According to GGA-PBEsol, Al$_2$AgPd$_4$Li (R$\bar{3}$m) has a formation energy per atom of -0.7 eV atom⁻¹.
According to GGA-PBEsol, Al$_2$In$_3$AsSb$_4$ (R3m) has an atomic volume of 31 Å³ per atom.
At the LAK level, the (11-20) surface of Al2AsBi (P3m1) (6.4 Å film) shows an electron affinity (EA) of 4.3 eV.
According to LDA, $\mathrm{Ga_{Cd}}$ (site 1 of 3) in ZnCdSSe (P3m1) (1-in-9 replacement) has a unit cell dimension a of 3.988 Å, a cell length c of 19.68 Å and a ΔV$_{atom}$/V$_{atom}$ of 0.007 %.
At the GGA-PBEsol level, Pt substituting for Cu in theta-CuGa2 (P4/mmm) (under -0.75% of biaxial strain in the (001) plane, 25% Pt) shows a density of electronic states g(E) within roughly 0.4 eV on either side of the Fermi level of 0.262 states/eV per atom.
According to GFN1-xTB (tight binding), Ga$_4$InAl$_3$As$_8$ (R3m) has a Voigt–Reuss–Hill shear modulus of 24.43 GPa, a Hill-averaged Young's modulus of 64.25 GPa, a c$_{11}$ of 97.21 GPa, a c$_{12}$ of 46.49 GPa, a c$_{13}$ of 34.02 GPa and a c$_{33}$ of 98.63 GPa.
At the GGA-PBEsol level, a (001)-oriented surface of MnSe (Fm$\bar{3}$m) (7.9 Å thick film) (remark: not the ground state) shows a net spin moment of 2.3 μB/atom.
According to MACE-MPA-0 (machine-learned potential), Sn$_2$Si$_6$C$_7$Ge (P3m1) has a formation energy per atom of 0.2 eV atom⁻¹.